Crystal & Case & Functional & Remark & Result \\
\hline
a free-standing (011) film of 8 cation layers cut from non-polar orthorhombic (Pbcn) HfO2 & indexed on a 4.9 × 5.7 × 5.2 Å cell, with 2 H2O taken up on each face per 38 Å² cell & r²SCAN+rVV10 & not checked against measurements & energy relative to the bulk monoclinic (P21/c) phase and free H2O at 0 K 264.5 meV per cation; energy of the crystal that it was cut from relative to the bulk monoclinic (P21/c) phase 120.4 meV per cation \\
a free-standing (101) film of 8 cation layers cut from monoclinic (P21/c) ZrO2 & with 3 H2O taken up on each face per 42 Å² cell & one-shot HSE06 on r²SCAN+rVV10 orbitals and geometries & not checked against measurements & energy relative to the bulk monoclinic (P21/c) phase and free H2O at 0 K 13.5 meV per cation \\